DFT results

isolated B⁰–Zn⁰ atom pair, energy: CM frame, scattering: classical, potential: repulsive part, state: lowest found by scalar-relativistic r2SCAN (remark: not checked against measurements) → momentum-transfer cross section (at 100 eV) 1.91 Å², momentum-transfer cross section (at 300 eV) 1.05 Å², momentum-transfer cross section (at 1000 eV) 0.471 Å², momentum-transfer cross section (at 3000 eV) 0.189 Å²
an isolated pair of neutral Si and As atoms, lowest electronic state found, classical scattering by the repulsive part of the potential, by centre-of-mass energy by scalar-relativistic ωB97M-V (remark: not checked against measurements) → momentum-transfer cross section (at 100 eV) 3.30 Å², momentum-transfer cross section (at 300 eV) 1.90 Å², momentum-transfer cross section (at 1000 eV) 0.966 Å², momentum-transfer cross section (at 3000 eV) 0.447 Å²
isolated P⁰–Co⁰ atom pair, energy: CM frame, scattering: classical, potential: repulsive part, state: lowest found by scalar-relativistic ωB97M-V (remark: not checked against measurements) → momentum-transfer cross section (at 100 eV) 2.83 Å², momentum-transfer cross section (at 300 eV) 1.75 Å², momentum-transfer cross section (at 1000 eV) 0.882 Å², momentum-transfer cross section (at 3000 eV) 0.410 Å²
isolated K⁰–Cr⁰ atom pair, energy: CM frame, scattering: classical, potential: repulsive part, state: lowest found by scalar-relativistic ωB97M-V (remark: not checked against measurements) → momentum-transfer cross section (at 100 eV) 3.29 Å², momentum-transfer cross section (at 300 eV) 1.88 Å², momentum-transfer cross section (at 1000 eV) 0.959 Å², momentum-transfer cross section (at 3000 eV) 0.447 Å²
an isolated pair of neutral Kr and Hg atoms, lowest electronic state found, classical scattering by the repulsive part of the potential, by centre-of-mass energy by scalar-relativistic PBE0 (remark: not checked against measurements) → momentum-transfer cross section (at 100 eV) 5.32 Å², momentum-transfer cross section (at 300 eV) 3.39 Å², momentum-transfer cross section (at 1000 eV) 1.94 Å², momentum-transfer cross section (at 3000 eV) 1.06 Å²
isolated C⁰–Te⁰ atom pair, energy: CM frame, scattering: classical, potential: repulsive part, state: lowest found by scalar-relativistic r2SCAN (remark: not checked against measurements) → momentum-transfer cross section (at 100 eV) 2.98 Å², momentum-transfer cross section (at 300 eV) 1.67 Å², momentum-transfer cross section (at 1000 eV) 0.791 Å², momentum-transfer cross section (at 3000 eV) 0.340 Å²
isolated Cl⁰–Tl⁰ atom pair, energy: CM frame, scattering: classical, potential: repulsive part, state: lowest found by scalar-relativistic PBE0 (remark: not checked against measurements) → momentum-transfer cross section (at 100 eV) 4.50 Å², momentum-transfer cross section (at 300 eV) 2.77 Å², momentum-transfer cross section (at 1000 eV) 1.50 Å², momentum-transfer cross section (at 3000 eV) 0.768 Å²
isolated Mg⁰–Mn⁰ atom pair, energy: CM frame, scattering: classical, potential: repulsive part, state: lowest found by scalar-relativistic MP2 (remark: not checked against measurements; less sure, as one determinant describes the pair poorly) → momentum-transfer cross section (at 100 eV) 2.94 Å², momentum-transfer cross section (at 300 eV) 1.64 Å², momentum-transfer cross section (at 1000 eV) 0.743 Å², momentum-transfer cross section (at 3000 eV) 0.340 Å²
isolated Be⁰–Pb⁰ atom pair, energy: CM frame, scattering: classical, potential: repulsive part, state: lowest found by scalar-relativistic ωB97M-V (remark: not checked against measurements) → momentum-transfer cross section (at 100 eV) 2.76 Å², momentum-transfer cross section (at 300 eV) 1.53 Å², momentum-transfer cross section (at 1000 eV) 0.698 Å², momentum-transfer cross section (at 3000 eV) 0.304 Å²
isolated Ar⁰–Ba⁰ atom pair, energy: CM frame, scattering: classical, potential: repulsive part, state: lowest found by scalar-relativistic r2SCAN (remark: not checked against measurements) → momentum-transfer cross section (at 100 eV) 5.16 Å², momentum-transfer cross section (at 300 eV) 2.98 Å², momentum-transfer cross section (at 1000 eV) 1.44 Å², momentum-transfer cross section (at 3000 eV) 0.702 Å²
isolated Ne⁰–In⁰ atom pair, energy: CM frame, scattering: classical, potential: repulsive part, state: lowest found by scalar-relativistic Hartree-Fock (remark: not checked against measurements) → momentum-transfer cross section (at 100 eV) 3.48 Å², momentum-transfer cross section (at 300 eV) 2.04 Å², momentum-transfer cross section (at 1000 eV) 0.996 Å², momentum-transfer cross section (at 3000 eV) 0.467 Å²
an isolated pair of neutral S and Cr atoms, lowest electronic state found, classical scattering by the repulsive part of the potential, by centre-of-mass energy by scalar-relativistic ωB97M-V (remark: not checked against measurements) → momentum-transfer cross section (at 100 eV) 3.07 Å², momentum-transfer cross section (at 300 eV) 1.84 Å², momentum-transfer cross section (at 1000 eV) 0.895 Å², momentum-transfer cross section (at 3000 eV) 0.405 Å²
an isolated pair of neutral P and Os atoms, lowest electronic state found, classical scattering by the repulsive part of the potential, by centre-of-mass energy by scalar-relativistic ωB97M-V (remark: not checked against measurements) → momentum-transfer cross section (at 100 eV) 3.92 Å², momentum-transfer cross section (at 300 eV) 2.48 Å², momentum-transfer cross section (at 1000 eV) 1.32 Å², momentum-transfer cross section (at 3000 eV) 0.674 Å²
isolated Be⁰–O⁰ atom pair, energy: CM frame, scattering: classical, potential: repulsive part, state: lowest found by scalar-relativistic Hartree-Fock (remark: not checked against measurements) → momentum-transfer cross section (at 100 eV) 1.10 Å², momentum-transfer cross section (at 300 eV) 0.463 Å², momentum-transfer cross section (at 1000 eV) 0.160 Å², momentum-transfer cross section (at 3000 eV) 0.0495 Å²
an isolated pair of neutral Ti and Sb atoms, lowest electronic state found, classical scattering by the repulsive part of the potential, by centre-of-mass energy by scalar-relativistic LDA (remark: not checked against measurements) → momentum-transfer cross section (at 100 eV) 4.59 Å², momentum-transfer cross section (at 300 eV) 2.79 Å², momentum-transfer cross section (at 1000 eV) 1.44 Å², momentum-transfer cross section (at 3000 eV) 0.739 Å²
isolated N⁰–I⁰ atom pair, energy: CM frame, scattering: classical, potential: repulsive part, state: lowest found by scalar-relativistic ωB97M-V (remark: not checked against measurements) → momentum-transfer cross section (at 100 eV) 3.16 Å², momentum-transfer cross section (at 300 eV) 1.82 Å², momentum-transfer cross section (at 1000 eV) 0.868 Å², momentum-transfer cross section (at 3000 eV) 0.384 Å²